Calculated properties

Within harmonic transition-state theory on r2SCAN+rVV10//rev-vdW-DF2, the reaction N2H4* → NH2NH* + H* on Rh(111) precovered with 3.0 PF3 per nm² (1.01 nm² cell) (remark: the same calculation in rev-vdW-DF2 missed its lab check on clean surfaces' barriers; any barrier to entering the layer is left out; the slab's lower magnetic state isn't used) is found to have a log10 of the reactive sticking coefficient at 300 °C, neglecting site blocking by the layer of 0.0.

one V atom on free-standing monolayer 1T-SnS2 with two S vacancies, one in each face and as close as they can be was studied in RPBE on r2SCAN+rVV10 geometries (remark: the same calculation in r2SCAN+rVV10 missed its lab check; a lower state that displaces an atom of the sheet isn't counted), where its most favorable site energy, adatom on the perfect sheet as reference equals -0.43 eV.

Within DD-RSH-CAM, Ce_Zr in ferroelectric orthorhombic ZrO2 (remark: this charge state isn't settled) is found to have a nearest-neighbor Ce-O distance (charge state +2) of 2.10 Å and an off-center displacement of Ce (charge state +2) of 0.19 Å.

Within r2SCAN with a full core hole, a random O atom in a-In–Ga–Zn–O with cation ratio In:Ga:Zn = 1:3:6 (defect-free) (remark: such values missed their lab check; a learned potential made the glass) is found to have a mean O K-edge absorption onset over 64 sites (cross-section threshold 0.25 Mb, 1 eV broadening, calibrated to the measured ZnO peak) of 532.27 eV, a lower end of the range of oxygen K-edge onsets across 64 sites (defined at 0.25 Mb, 1 eV spectral broadening, energy axis calibrated with the measured ZnO peak) of 531.07 eV, a highest O K-edge XAS onset energy among 64 sites (at a cross section of 0.25 Mb, broadened by 1 eV, aligned to the experimental ZnO peak) of 533.49 eV, a variability (1 SD) of the O K-edge absorption threshold across 64 sites of 0.44 eV, a ⟨E_onset⟩ of O K-edge XAS over the 8 sites bound to 2 Ga and 1 Zn (σ = 0.25 Mb, 1 eV smearing, energy scale set by the measured ZnO peak) of 532.61 eV and a ⟨E_onset⟩ of O K-edge XAS over the 3 sites bound to 2 Ga and 2 Zn (σ = 0.25 Mb, 1 eV smearing, energy scale set by the measured ZnO peak) of 533.10 eV.

Within r2SCAN molecular dynamics, the recoil ejection of TiCl from the surface of initially bare TiN(100), with N replaced by 3 Cl at 2.8 per nm² (kick along the outward normal to the group TiCl as a whole with ligands that it shared with its neighbours, which has 1 Ti-N, 3 Ti-Cl and 1 Cl-Ti bonds to the surface and whose Ti lies 0.48 Å below the highest atom, 0.71 nm² cell at 0 K, one trajectory after a recoil of 10.74 eV) is found to have a change in TiCl height from 0 to 89.75 fs of 3.51 Å, a change in TiCl height from 0 to 110.06 fs of 4.03 Å, a change in TiCl height from 0 to 132.97 fs of 4.52 Å and a change in TiCl height from 0 to 159.8 fs of 5.01 Å.

Si_S in triclinic ordered GeSe0.25S0.75 (P-1) (an ordered alloy, on the 2i site with 3 Ge neighbours at a mean 2.44 Å) was studied in r2SCAN+rVV10 with HSE06 band edges (remark: a charge may not be stable), where its ZPL position for electron capture by a center of charge -1 equals 0.98 eV, its lattice reorganization energy λ (e⁻ capture, initial q = -1) equals 0.22 eV, its mean energy of the phonons coupled to electron capture by a center of charge -1 equals 26 meV, its lower bound on the HR factor for electron capture at charge -1 equals 8.6, its classical barrier height E_b for radiationless electron capture at defect charge -1 equals 0.64 eV and its PL FWHM (300 K, electron capture, initial charge -1) equals 0.26 eV.

A Ga atom (neighbours O at 1.87, 1.93, 1.93, 1.95 and 1.97 Å; nearest metal Ga at 2.86 Å) in amorphous Ga2O3 (defect-free, quenched sample 8) was studied in LAK ΔSCF on r2SCAN geometries (remark: not checked against measurements; a learned potential made the glass), where its E_B(Ga 2p) − ⟨E_B(Ga 2p, defect-free film)⟩ equals -0.10 eV.

N_P–H_i in cubic GaP (charge +1, C3v symmetry, local vibrational mode: the 4th highest of 4) was studied in DFT (r2SCAN), where its harmonic wavenumber ν̃ equals 425 cm-1, its harmonic LVM frequency ω after D-for-H substitution at the defect equals 416 cm-1 and its harmonic vibrational frequency with the defect's ¹⁴N replaced by ¹⁵N equals 416 cm-1.

A Zn atom (neighbours O at 1.86, 1.90 and 1.99 Å; nearest metal Zn at 2.85 Å; 2.22 Å from the defect) at an O vacancy (charge +2; the missing O was bonded to 1 Ga and 3 Zn; nearest metals Zn at 2.2 Å, Zn at 2.4 Å, Zn at 2.8 Å, Ga at 2.9 Å and Ga at 3.1 Å) in amorphous oxide of Ga and Zn in the atomic ratio 1:5 was studied in DFT (r2SCAN) (remark: such values missed their lab check; a learned potential made the glass; includes a lasting rearrangement of the glass), where its electric quadrupole interaction constant C_Q(⁶⁷Zn) equals 47.9 MHz and its η (EFG) equals 0.64.

the pre-reactive complex for gas-phase ligand exchange between Pt(CH2CHCH2)2 and Ga(CH3)3 to form Pt(CH2CHCH2)(CH3) and Ga(CH2CHCH2)(CH3)2 (singlet) was studied in ωB97M-V//ωB97X-D3(BJ) (remark: not checked against measurements), where its enthalpy relative to the separated reactants at 298 K equals -38.1 kJ/mol.

Within PBEsol (partly with r2SCAN force constants) + T-matrix and Boltzmann transport, Zr_Ga in rhombohedral ZnInGaO4 (R3m) (ordered model, charge +1, no free-carrier scattering, 1e20 defects/cm³) (remark: the same calculation in r2SCAN missed its lab check on dopants that give free carriers; the defect's scattering is probably a little low; the real, disordered material conducts heat much less well) is found to have a defect contribution to the mean phonon scattering rate at 3 THz of 35 ns⁻¹.

The etch step (*C)3CH + F(g) → (*C)3C• + HF(g) (F• taking H) on diamond(111), with one H on each top C atom (0.88 nm² cell) was studied in r2SCAN+rVV10, where its ZPE(separated products) − ZPE(separated reactants) equals -0.09 eV.

The band of the symmetric N-H stretch of weakly hydrogen-bonded NH2 bonded to Si (one mode per cell) at the reacting site before the step N-H* + B2H6 → N-B2H5* + H2 on (0001)-oriented β-Si3N4 with 6.0 NH2 and 6.0 NH surface species per nm² (1.5 nm² cell) was studied in rev-vdW-DF2, where its avg. bond length (stretching bonds) equals 1.021 Å.

Within DFT (r2SCAN), P diffusion along the coincidence interface of Rh(111) with Si-terminated 3C-SiC(111) (matched at 4:3 surface cells, rotated by 30°, SiC strained by 0.7% and 0.7%) (remark: this method missed its lab check; an idealized interface) is found to have an energy of substitutional P relative to the lowest-energy P configuration there of 0.00 eV, a ΔE(P_Rh–V_Rh) vs. the lowest-energy P configuration there of 1.09 eV and an energy difference between the P interstitial or interstitialcy and the most stable state of P there of 0.85 eV.

Within r2SCAN+rVV10, Cl-for-NH2 exchanged GaN(10-10) at 1.0 per nm², with one NH2 on each top Ga and one H on each top N before the exchange (0.99 nm² cell) (remark: from a provisional projection) is found to have a bond-averaged Cl-Ga ICOHP for added Cl atoms with Ga coordination number 1 of -6.15 eV and an average covalent bond order ICOBI between Cl and Ga for newly added Cl bonded to 1 Ga of 0.76.

Within RPBE//rev-vdW-DF2, NH3(a) + F(a) → NH2(a) + HF(a) on Ni2Al3(10-11) (Al-terminated) (remark: not checked against measurements) is found to have a reaction energy E_rxn, non-interacting separate adsorbates of 1.20 eV.

wurtzite GaN alloyed with Sr and Sn at 8.33% and 8.33% of the cation sites, respectively (stress-free, one quasi-random Ga40Sr4Sn4N48 cell, single domain) was studied in DFT (PBEsol) (remark: the same calculation in r2SCAN+rVV10 missed its lab check), where its d33 equals 3.8 pm/V, its d31 equals -2.0 pm/V, its d15 equals -4.7 pm/V and its d33,f (clamped film, along c) equals 2.55 pm/V.

Within DFT (r2SCAN), B_C–Mg_Si in 4H-SiC (P6_3mc) (on the quasi-cubic site of C and the quasi-cubic site of Si, net spin 0 μB at charge -1 and 1 μB at charge -2, in a metastable form at charge -1) (remark: this method missed its lab check) is found to have an ε(1−/2−) − E_v of 1.40 eV and an E_c − ε(1−/2−) of 1.21 eV.

Within PBEsol + Kubo-Greenwood, F randomly substituted for Si in cubic NiSi2 (Fm-3m) (2.9 per 100 lattice sites, or 4% of the Si sites, atoms at rest, averaged over directions) (remark: many defects may have changed form on relaxing; not fully relaxed) is found to have an electrical resistivity in the T → 0 limit of 72.4 μΩ-cm and a residual resistivity per unit defect concentration of 25 μΩ cm per % of sites.

the SiO2/4H-SiC(11-20) interface with one nearby Si atom replaced by C (2.3 Å into the 4H-SiC from interface 1, at a site bonded to 4 C) was studied in TASK (remark: one site in one model; one charge is only metastable; the same calculation in HSE06 missed its lab check), where its (+1/0) charge transition level above the VBM of 4H-SiC equals -0.59 eV.

the reactant complex of the gas-phase abstraction Rh(acac)(cod) + CH3 → Rh(CH3C(O)CHC(CH2)O)(cod) + CH4 (doublet; acac: acetylacetonate, cod: 1,5-cyclooctadiene) was studied in PW6B95-D3(BJ)//ωB97X-D3(BJ) (remark: not checked against measurements), where its enthalpy relative to the separated reactants at 298 K equals -53.7 kJ/mol.

The etch step (*O)SiF3 + HCOOH(g) → *OH + SiF3(OCHO)(g) (HCOOH breaking the last Si-O back bond; once the site has reacted with 2 HF) on hydroxylated (101) face of α-cristobalite (SiO2) bearing 4.9 Q³ silanols per nm² (1.63 nm² cell) was studied in HSE06-D3(BJ)//r2SCAN+rVV10 with a CCSD(T) cluster correction (remark: r2SCAN+rVV10 missed its lab check on barriers; a higher saddle may lie on the way; the saddle covers only a later part of the step; the saddle may be that of another motion), where its E_a (from the adsorbed state) equals 1.16 eV, its transition-state energy minus the sum of the isolated reactant energies equals 0.44 eV and its overall energy barrier (largest increase from any state to a subsequent one, including desorption) equals 1.30 eV.

The etch step (*Ge)(*Si)(*SiF)GeF + HF(g) → (*Si)(*SiF)GeF2 + *GeH (HF breaking the Ge-Ge back bond) on (100)-oriented Si0.5Ge0.5 with a 2×1 surface whose dimer atoms each carry one F (at the Ge that starts bonded to F at 1.75, Si at 2.40, Si at 2.47 and Ge at 2.43 Å, whose 2.43 Å bond breaks, 1.22 nm² cell) was studied in r2SCAN+rVV10 (remark: one random arrangement of the alloy), where its ΔE_ZPE, adsorbed reactant to TS equals -0.14 eV, its vibrational zero-point correction to the saddle-point energy relative to the infinitely separated reactants equals -0.07 eV, its ΔZPE for reactant adsorption equals 0.07 eV and its zero-point term in the energy of reaction, referenced to the separated reactants equals 0.01 eV.

a shorted capacitor of polar (Pca21) ZrO2 (001) between Ti-ended TiN(111) electrodes (8 cation planes thick, rock-salt TiN strained to fit the film, abrupt single-domain model, polarization counted from cubic fluorite, with 1/2 N added for each outermost cation at its top interface, polarized away from the top interface) was studied in r2SCAN+rVV10 (remark: not checked against measurements; includes any change in the interface's reconstruction), where its uncorrected E_form relative to the stoichiometric interface, with the nitrogen chemical potential set by N2 at 0 K equals -3.79 eV per N added.

Within DFT (r2SCAN), an O atom (bonded to 3 In and 1 Ga; 3.96 Å from the defect) at interstitial H (charge +1; as a hydroxyl; nearest metals Zn at 2.3 Å, Ga at 2.4 Å, In at 2.6 Å, Ga at 3.0 Å and In at 3.0 Å) in a-In–Ga–Zn–O with cation ratio In:Ga:Zn = 3:2:1 (remark: not checked against measurements; a learned potential made the glass; without the cell's charged background, about 0.2 eV higher per unit of positive charge; with the core hole its sign may differ) is found to have an initial-state O 1s binding energy relative to the average for oxygen in the defect-free film of 0.02 eV and an O 1s BE shift (initial state only, same atom, defective minus pristine) of -0.06 eV.

Within r2SCAN+rVV10//rev-vdW-DF2, the reaction C2H5* → CH3CH* + H* on Al-terminated D023-ZrAl3(110) (remark: not checked against measurements) is found to have a reaction energy E_rxn, non-interacting separate adsorbates of -0.13 eV.

Within CCSD(T)//ωB97X-D3(BJ), the gas-phase ligand-exchange reaction InF3 + SiH(CH3)3 → InHF2 + SiF(CH3)3 (remark: not checked against measurements) is found to have an enthalpy of reaction at 298 K of -136.2 kJ/mol.

Within r2SCAN on HSE06 geometries, Ti_Mg–V_Mg in rocksalt MgO (charge -1, spin 1/2, about Cs symmetry, nucleus: Ti with 6 O at 1.95 to 2.17 Å, part of the defect and with the most spin) (remark: not checked against measurements) is found to have a ⁴⁷Ti QCC of 32.2 MHz.

Interstitial V in Nb4N3 (I4/mmm) was studied in DFT (r2SCAN) (remark: not checked against measurements), where its heat of solution of V from bulk vanadium equals 5.18 eV.

Within RPBE, CO adsorbed on bare Ag(111) (coverage 0.87 per nm², intact) is found to have a shortest bond from adsorbate C to surface Ag of 2.20 Å.

Pd substituting for Hf at the I2 intrinsic stacking fault on (0001) in hexagonal Hf (P6_3/mmc) was studied in DFT (r2SCAN) (remark: not checked against measurements), where its E_seg at the site nearest the fault plane, negative for binding equals -0.186 eV and its segregation energy at the lowest-energy site near the fault (negative = bound) equals -0.223 eV.

B on Si's site next to O on N's site in Si2N2O (Cmc21) (charge 0, C1 symmetry) was studied in RPBE at r2SCAN's lattice, where its d(B–O) at the defect equals 1.395 Å and its ⟨d(O–Si)⟩ over 2 Si neighbors of the defect O equals 1.658 Å.